{"compound": "rhombohedral YLu", "space_group": "R3̄m", "system": "(101̄0)-oriented surface, 4.0 Å film", "method": "DFT (PBEsol)", "mean distance to the nearest neighbour [Å]": 3.280, "distance between the film's outermost nuclei [Å]": 2.667, "shortest distance between two atoms [Å]": 3.105}
{"compound": "cubic MnTe", "space_group": "Fm3̄m", "system": "(110)-oriented surface, 7.9 Å film", "method": "DFT (PBEsol)", "remark": "not the ground state", "mean distance to the nearest neighbour [Å]": 2.721, "distance between the film's outermost nuclei [Å]": 6.348, "shortest distance between two atoms [Å]": 2.702}
{"compound": "NaFeAs", "space_group": "P4/nmm", "system": "(100) surface, 3.9 Å film", "method": "DFT (PBE)", "remark": "doubtful", "mean distance to the nearest neighbour [Å]": 2.443, "distance between the film's outermost nuclei [Å]": 2.627, "shortest distance between two atoms [Å]": 2.260}
{"compound": "trigonal CrPdSb₂", "space_group": "P3̄m1", "system": "(101̄0)-oriented surface, 3.5 Å film", "method": "DFT (PBEsol)", "mean distance to the nearest neighbour [Å]": 2.646, "distance between the film's outermost nuclei [Å]": 2.023, "shortest distance between two atoms [Å]": 2.626}
{"compound": "tetragonal WGeSi", "space_group": "I4mm", "system": "(100)-oriented surface, 4.9 Å film", "method": "DFT (PBE)", "mean distance to the nearest neighbour [Å]": 2.526, "distance between the film's outermost nuclei [Å]": 3.630, "shortest distance between two atoms [Å]": 2.420}
{"compound": "hexagonal InMo₃Te₃", "space_group": "P6₃/m", "system": "(0001)-oriented surface, 4.6 Å film", "method": "DFT (PBEsol)", "mean distance to the nearest neighbour [Å]": 2.704, "distance between the film's outermost nuclei [Å]": 2.552, "shortest distance between two atoms [Å]": 2.566}
{"compound": "monoclinic VHfO₄", "space_group": "P2₁/c", "system": "(001)-oriented surface, 10.2 Å film", "method": "DFT (PBEsol)", "mean distance to the nearest neighbour [Å]": 1.879, "distance between the film's outermost nuclei [Å]": 9.060, "shortest distance between two atoms [Å]": 1.734}
{"compound": "Ga₂Y", "system": "slab cut parallel to the (112̄0) plane, about 8 Å thick, with Si for the outermost Ga", "method": "DFT (PBE)", "mean distance to the nearest neighbour [Å]": 2.679, "height between the outermost atoms [Å]": 6.472, "distance from a replaced site to the nearest atom of the rest of the film [Å]": 2.455}
{"compound": "SnHfS₄", "system": "slab cut parallel to the (110) plane, about 8 Å thick ({100} on the underlying cubic axes), with Te for the outermost S", "method": "DFT (PBEsol)", "mean distance to the nearest neighbour [Å]": 2.476, "height between the outermost atoms [Å]": 6.481, "distance from a replaced site to the nearest atom of the rest of the film [Å]": 2.698}
{"compound": "SnBiSbTe4", "space_group": "R3m", "system": "sheet, 1 layer", "method": "rev-vdW-DF2", "mean distance to the nearest neighbour [Å]": 3.086, "height between the outermost atoms [Å]": 11.23, "lattice constant a [Å]": 4.370}
{"compound": "TiRuO4", "space_group": "Cmmm", "system": "(010) surface, 6.7 Å film", "method": "DFT (PBE)", "mean distance to the nearest neighbour [Å]": 1.890, "distance between the film's outermost nuclei [Å]": 6.062, "shortest distance between two atoms [Å]": 1.824}
{"compound": "orthorhombic MoWNb", "space_group": "Fmm2", "system": "(010)-oriented surface, 9.0 Å film", "method": "r2SCAN meta-GGA", "mean distance to the nearest neighbour [Å]": 2.719, "distance between the film's outermost nuclei [Å]": 6.873, "shortest distance between two atoms [Å]": 2.683}
{"compound": "orthorhombic NiGe", "system": "(001)-oriented surface, 11.5 Å film", "method": "DFT (PBEsol)", "mean distance to the nearest neighbour [Å]": 2.332, "distance between the film's outermost nuclei [Å]": 10.27, "shortest distance between two atoms [Å]": 2.318}
{"compound": "TiSi₂", "system": "slab cut parallel to the (001) plane, about 7 Å thick, with W for the outermost Si", "method": "DFT (PBEsol)", "mean distance to the nearest neighbour [Å]": 2.559, "height between the outermost atoms [Å]": 5.950, "distance from a replaced site to the nearest atom of the rest of the film [Å]": 2.598}
{"compound": "Bi3SbSeTe5", "space_group": "Pm", "system": "sheet, 1 layer", "method": "PBE+D3(BJ)", "mean distance to the nearest neighbour [Å]": 3.005, "height between the outermost atoms [Å]": 7.639, "lattice constant a [Å]": 4.277, "lattice constant b [Å]": 7.425}
{"compound": "orthorhombic Ta₃Hf₂C₅", "space_group": "Immm", "system": "(010)-oriented surface, 6.8 Å film", "method": "DFT (PBEsol)", "mean distance to the nearest neighbour [Å]": 2.183, "distance between the film's outermost nuclei [Å]": 4.626, "shortest distance between two atoms [Å]": 2.063}